DFT results

1. MgAg8Cd3In4 in No. 221: r2SCAN meta-GGA net magnetic moment μ 0.00 μ_B/atom
2. Sc5Sb4S in No. 139: r2SCAN meta-GGA net magnetic moment μ 0.00 μ_B/atom
3. Be35MoO36 in No. 156: r²SCAN0 (remark: the magnetic order is undecided) net magnetic moment μ 0.06 μ_B/atom
4. La4BiTe3 in No. 139: r²SCAN+rVV10 net magnetic moment μ 0.00 μ_B/atom